Formula; System; Method; Remark; Overall barrier height with desorption, max(Ej − Ei) for state j after state i [eV]
F-terminated m-HfO2(-111) (18.3 F nm⁻²); ligand transfer F* + BBr3 → Br* + BFBr2, which hands Br to a top Hf atom (originally bonded to 5 F and 3 O), periodic surface cell, 1.31 nm² in area; rev-vdW-DF2//r²SCAN+rVV10; "r2SCAN+rVV10 missed its lab check on barriers; a lower path may exist; a surface atom is also pulled from its site; the product has a lower form; the starting site has a lower form; the surface is metastable, as it has a lower form"; 0.73